At the r2SCAN+rVV10 level, cubic Pt1 W2 (Fm-3m) shows a density of states within about 0.2 eV of the Fermi level of 1.187 states/eV per atom and a mean Fermi velocity of 4.324 10⁵ m/s. At the r2SCAN+D3(BJ)-ATM level, SrCaZrTiO6 (P-42c) (+1% uniaxial strain along [001]) shows a hole mass (harmonic mean over directions) of 1.389 m_e, an energy relative to the unstrained cell of 1.177 meV/atom and a uniaxial stress, positive in tension of 2.983 GPa.